Calculated properties

Calculations on trigonal Se2SnTe4W2 [P3m1, #156] with SevenNet-0 (machine-learned potential) (remark: doubtful: it includes the strain energy of another functional's geometry) yield an E_f of -0.17 eV/atom.
Calculations on monoclinic AsB4BiPSb [Pm, #6] with PET-MAD-S 1.6 (machine-learned potential) yield an E_f of 0.27 eV/atom.
Calculations on orthorhombic La4SSe5 [Immm, #71] with PET-OMAD-S (machine-learned potential) yield an E_f of -1.82 eV/atom.
Calculations on rhombohedral B2CuO6Si [R-3, #148] with DFT (PBEsol) yield an E_f of -2.12 eV/atom.
Calculations on cubic LiCu3 intermetallic [Pm-3m, #221] with DFT (PBEsol) yield an E_f of -0.01 eV/atom.
With BEEF-vdW, we obtain for Fe4Co3Ni [I4/mmm] (remark: doubtful: it includes the strain energy of another functional's geometry) an E_f of -0.01 eV/atom.
Calculations on trigonal As3GaIn7Sb5 [P3m1, #156] with revTPSS (remark: doubtful: it includes the strain energy of another functional's geometry) yield an E_f of -0.04 eV/atom.
Calculations on monoclinic CoCr6Nb2NiZr2 [P2/m, #10] with r2SCAN+rVV10 yield an E_f of 0.11 eV/atom.
With MS1, we obtain for Hf2InN [R-3m] (remark: doubtful: it includes the strain energy of another functional's geometry) an E_f of -1.03 eV/atom.
Calculations on tetragonal CoIr2Ni3Si6 (cobalt iridium nickel silicide) [P4mm, #99] with MACE-MPA-0 (machine-learned potential) yield an E_f of -0.47 eV/atom.
Calculations on rhombohedral Ge2SiSn2 [R3m, #160] with DFT (PBEsol) yield an E_f of 0.11 eV/atom.
With r2SCAN meta-GGA, we obtain for tetragonal Cu12In3Sn intermetallic [P4/mmm, #123] an E_f of 0.03 eV/atom.
With rVV10, we obtain for monoclinic C4H10N4S2 [P21/c, #14] an E_f of -0.11 eV/atom.
With DFT-LDA, we obtain for tetragonal AsCeSb [P4/nmm, #129] (remark: doubtful: it includes the strain energy of another functional's geometry) an E_f of -0.94 eV/atom.
With TPSS, we obtain for rhombohedral Na2AgTlF6 (sodium silver thallium fluoride) [R3, #146] (remark: doubtful: it includes the strain energy of another functional's geometry) an E_f of -2.01 eV/atom.
Calculations on Ti4InSn [P-6m2] with DFT (PBEsol) yield an E_f of -0.29 eV/atom.
Calculations on trigonal HfP2Sb2Zr3 [P3m1, #156] with DFT-LDA (remark: doubtful: it includes the strain energy of another functional's geometry) yield an E_f of -1.19 eV/atom.
Calculations on orthorhombic Zr3Co4Ge4 (zirconium cobalt germanide) [Immm, #71] with rSCAN (remark: doubtful: it includes the strain energy of another functional's geometry) yield an E_f of -0.61 eV/atom.
Calculations on orthorhombic MnFeCd intermetallic [Pnma, #62] with N12 (remark: doubtful: it includes the strain energy of another functional's geometry) yield an E_f of 0.41 eV/atom.
With DFT (PBEsol), we obtain for tetragonal U2CoC2 (uranium cobalt carbide) [I4/mmm, #139] an E_f of -0.17 eV/atom.
Calculations on Sr2MgPb3 [Cm] with MACE-MPA-0 (machine-learned potential) yield an E_f of -0.38 eV/atom.
With DFT (PBEsol), we obtain for monoclinic Bi4SnTe4 (bismuth tin telluride) [C2/m, #12] an E_f of -0.12 eV/atom.
Calculations on monoclinic Cu2AgSn6 intermetallic [C2/m, #12] with DFT (PBEsol) yield an E_f of 0.01 eV/atom.
With DFT (PBEsol), we obtain for CaZnGe [P63/mmc] an E_f of -0.56 eV/atom.
Calculations on ZnIn3AsSe4 [P1] with r2SCAN meta-GGA yield an E_f of -0.67 eV/atom.
Calculations on In3Ga2As2Sb3 [C2] with TPSS (remark: doubtful: it includes the strain energy of another functional's geometry) yield an E_f of -0.15 eV/atom.
Calculations on tetragonal BaPbSe3 (barium lead selenide) [I4/mcm, #140] with HSE06 hybrid DFT (remark: doubtful: it includes the strain energy of another functional's geometry) yield an E_f of -1.06 eV/atom.
With r2SCAN+D3(BJ)-ATM, we obtain for monoclinic CaMgV2O7 (calcium magnesium vanadium oxide) [C2, #5] an E_f of -2.90 eV/atom.
With RPA@r2SCAN, we obtain for trigonal B2F2O3Sr [P31m, #157] an E_f of -3.19 eV/atom.
With PET-OMat-S (machine-learned potential), we obtain for Zr2Ti3Cr [R-3m] an E_f of 0.08 eV/atom.
Calculations on tetragonal Sr4PbO5 (strontium lead oxide) [I4, #79] with WC (remark: doubtful: it includes the strain energy of another functional's geometry) yield an E_f of -2.62 eV/atom.
With DFT (PBEsol), we obtain for tetragonal Ti5N4 (titanium nitride) [I4/m, #87] an E_f of -1.84 eV/atom.